When SnGe (space group P-3m1) (at 4 GPa) is calculated with DFT (r2SCAN) (remark: without LO-TO splitting), the top zone-centre optical mode is 255 cm-1.
When monoclinic P₂Se (space group P2₁/m) (biaxially strained by +1.5% in the (001) plane, cell otherwise fixed) is calculated with r2SCAN+D3(BJ), the mean nearest-neighbor separation is 2.277 Å, the shortest Se–neighbor distance in the first coordination shell is 2.325 Å and the longest Se–X distance (X = first-shell neighbor) is 2.325 Å.
We ran HSE12s on tetragonal LaAuGa₆ (space group P4/mmm) (P = 5 GPa) (remark: without LO-TO splitting) and found that its top zone-centre optical mode is 279 cm-1.
When tetragonal SrMg₅N₂Sb₂ (space group I4/mmm) is calculated with DFT (r2SCAN), the D_calc is 4.354 g/cm3, the mean nearest-neighbor separation is 2.412 Å, the unit-cell parameter a is 6.267 Å, the cell length c is 9.336 Å, the average nearest-neighbor distance around Sr (CN = 2) is 2.522 Å and the average nearest-neighbor distance around Mg (CN = 2) is 2.208 Å.
When NiAl4 (space group I4/mmm) is calculated with DFT (r2SCAN), the density of states N(E) averaged over approximately EF ± 0.2 eV is 0.307 states/eV per atom.
We ran hybrid DFT (HSE06) on MgNiO2 (space group I41/amd) (remark: not the ground state; without LO-TO splitting) and found that its top zone-centre optical mode is 517 cm-1.
We ran DFT-PBEsol on trigonal Hg₈Se₃Te₅ (space group P3m1) and found that its average volume per atom is 32.4 Å3/atom.
We ran hybrid DFT (HSE06) on LaPtNiSn (space group R3m) and found that its heat of formation is -0.82 eV/atom.